We ran DD-RSH-CAM on Fe on Hf's site in monoclinic HfO2 (P21/c) (remark: less sure for a partly filled d or f shell; this method missed its lab check) and found that its acceptor ionization energy (0/-1) is 1.52 eV, its (0/-1) thermodynamic transition level below the conduction band edge is 5.32 eV, its (-1/-2) thermodynamic transition level above the valence band edge is 4.58 eV and its (-1/-2) thermodynamic transition level below the conduction band edge is 2.27 eV.